{"formula": "rhombohedral TaW", "sg": "R3̄m, #166", "xc": "GGA-PBE", "density of states within about 0.2 eV of the Fermi energy [states/eV per atom]": 1.126, "average band velocity magnitude at E_F [10⁵ m/s]": 4.773, "energy per atom referenced to the Amm2 structure [meV atom⁻¹]": 456.8}
{"formula": "SrVSb2", "sg": "I4/mmm", "xc": "GGA-PBEsol", "remark": "not the ground state", "density of states within about 0.2 eV of the Fermi energy [states/eV per atom]": 0.647, "spin polarization ratio near the Fermi energy [%]": -17.61, "largest local magnetic moment (spin contribution) [μ_B]": 0.441}
{"formula": "orthorhombic MoSi₄Ti", "sg": "Amm2, #38", "case": "+1% biaxial strain in the (001) plane", "xc": "LDA", "density of states within about 0.2 eV of the Fermi energy [states/eV per atom]": 0.645}
{"formula": "trigonal CSi", "sg": "P3m1, #156", "xc": "rev-vdW-DF2", "density of states within about 0.2 eV of the Fermi energy [states/eV per atom]": 0.260}